With r²SCAN, we obtain for MnFe3N4 (Pmc21) a heat of formation of -0.20 eV atom⁻¹.
With r²SCAN, we obtain for Cu(N2)(AsF6) (P2_12_12_1) a computed band gap Eg of 2.87 eV.
Calculations on ScNiB2(131) (Cmcm) (no spin) with r²SCAN yield a workfunction of 4.15 eV.
Calculations on ScInO3 (Ibca) with r²SCAN yield a bulk modulus B of 174 GPa.
Calculations on CsZn4Ga5Se12(-431) (P1) with r2SCAN+rVV10 yield a specific surface energy of 0.58 J/m2.
With HSEsol, we obtain for K8Ba8Nb8PoS31 (Pm) a cell volume per atom of 28.4 Å³/atom.
With r²SCAN, we obtain for ZrOsTe (F-43m) a bulk modulus B of 161 GPa.
Calculations on a neutral vacant oxygen site (Va_{O}) in Li2Mg3ZrO6 (Fddd) with HSE06 yield a net moment change per monovacancy (ΔM_vac) of 0.00 μ_B.
Calculations on K2Li2NbAlAs4 (C222) with r²SCAN yield a cell volume per atom of 24.2 Å³/atom.
Calculations on TiAl7(110) (Fm-3m) with r²SCAN yield a workfunction of 4.05 eV.
Calculations on Ru3IrTe8 (R-3) with r²SCAN yield a G of 86 GPa and a Young's modulus E of 208 GPa.
With r²SCAN, we obtain for MgTi4S8 (F-43m) a bulk modulus B of 64 GPa.
With r²SCAN, we obtain for Fe3Ir13 (Amm2) a net magnetic moment μ of 0.00 μB per atom.
With r²SCAN, we obtain for Mn3Co3Bi2 (P-6m2) a bulk modulus B of 67 GPa.
Calculations on Na7O2(PO4) (P2_1) with r²SCAN yield a heat of formation of -1.91 eV atom⁻¹.
Calculations on ZnBeS2 (R3m) with r²SCAN yield a heat of formation of -1.05 eV atom⁻¹.
With r²SCAN, we obtain for Ca2TiO4(111) (Pbam) an ionization potential (IP) of 4.79 eV.
With r²SCAN, we obtain for Mg3Ni4ScTi8O24 (R-3) a mass density of 4.54 g/cc, an energy relative to competing phases of 24 meV per atom, a crystal binding energy relative to isolated atoms of 6.23 eV atom⁻¹ and a DOS at EF of 0.29 per eV per atom.
With r²SCAN, we obtain for ScTi4N4 (P-3m1) a net magnetic moment μ of 0.00 μB per atom.
With HSE06, we obtain for CaTi3O7 (Pnma) a computed Eg^dir of 4.64 eV.
Calculations on MgAlB4(10-12) (P6/mmm) with r2SCAN+rVV10 yield a specific surface energy of 2.37 J/m2.
Calculations on LaNiIrGa2(001) (P4/nmm) with RPBE yield a DFT-RPBE adsorption energy E_ads of C of 2.48 eV.
With r²SCAN, we obtain for Pt2CuB (P6_3/mmc) a cell volume per atom of 12.7 Å³/atom.
With r²SCAN, we obtain for CaTa2O6 (calcium metatantalate) (R3) a heat of formation of -3.22 eV atom⁻¹.